Computed values

compound  symmetry  case  method  remark  result  measured
CsCaClBr2  Cmcm, No. 63  -  PBEsol  -  transverse speed of sound in a polycrystal 1.643 km/s; elastic Debye temperature 169.6 K  -
Sc5IrIn4  P4/mmm, No. 123  +0.5% biaxial strain in the (001) plane  vdW-DF-C09  -  density of states within about 0.2 eV of the Fermi level 0.793 states/eV per atom  -
Sc5PdZn4  P4/mmm  -  HISS  -  theoretical band gap 0.0 eV  -
Sc2In2P3F3  C2, No. 5  -3% uniaxial strain along [010]  evGW0@r2SCAN  -  theoretical smallest direct gap 1.587 eV  -
Sc2Pd3ZnSi4  P-4m2  -  vdW-DF3-opt1  -  formation energy -0.7 eV per atom  -
Cs2TlCl3  Immm  -  r2SCAN  -  volume 39 Å³ per atom  -
Ni2Pd8Ga  C2/m, No. 12  spins alternating (110) planes  r2SCAN  doubtful: it includes the strain energy of another functional's geometry  energy relative to the ferromagnetic start 77.97 meV per Ni atom  -
CaMoSe4  I41/a  -  HSE06  -  theoretical smallest direct gap 0.845 eV; hole mass (harmonic mean over directions) 0.900 m_e  -
Pd  Fm-3m, No. 225  -  AM05  -  theoretical band gap 0.0 eV  band gap 0 eV (a metal, no gap)
Ti2TaMo5  P4/mmm, No. 123  -  LDA  doubtful: it includes the strain energy of another functional's geometry  formation energy -0.1 eV per atom  -
GaAlSbAs  Pmm2  -  r2SCAN  -  theoretical smallest direct gap 0.660 eV  -
LaLi3Al2  P6/mmm, No. 191  +1% uniaxial strain along [11-20]  PBEsol  -  volume 20 Å³ per atom  -
CuF3  C2/m, No. 12  -  SOGGA11-X  doubtful: the result may have an error that comes from the set-up or the analysis  median energy of the optical transitions 8.771 eV  -
PoSbBr  P3m1, No. 156  -  vdW-DF-cx  -  bulk modulus 36 GPa  -
As2TeSeBr2  P1, No. 1  -  HSE06+D3(BJ)  -  theoretical band gap 1.0 eV  -
Hf2CrMn  Fm-3m  -  PBEsol  -  bulk modulus 153 GPa  -
PbSnSe2  P2_1/m, No. 11  -  GW (G0W0@HSE06)  -  theoretical smallest direct gap 1.073 eV  -
TiCr2NbO8  C222  -  r2SCAN  -  volume 11 Å³ per atom  -
Co3RuNi4Si4  Cc  -  r2SCAN  doubtful: the cells may be in different spin or electronic states, so their differences needn't come from the stated change  density of states within about 0.4 eV of the Fermi level 0.771 states/eV per atom  -
Sn2TiSSe5  P3m1, No. 156  -  mBEEF  -  hole mass (harmonic mean over directions) 1.045 m_e  -
LaIrAg  Imma  -  HSE06  without LO-TO splitting  highest zone-center phonon frequency 261 cm⁻¹  -
BaZrSe3  I4/mcm  -  HSE06  -  theoretical smallest direct gap 1.410 eV; elastic constant C11 94.55 GPa; elastic constant C12 39.01 GPa; elastic constant C13 45.83 GPa; elastic constant C33 130.1 GPa  -
Lu3Se2S  Immm, No. 71  -  r2SCAN  -  formation energy -1.9 eV per atom  -
Nb2Re2S7Te  Pm, No. 6  -  HLE17  -  hole mass (harmonic mean over directions) 1.704 m_e  -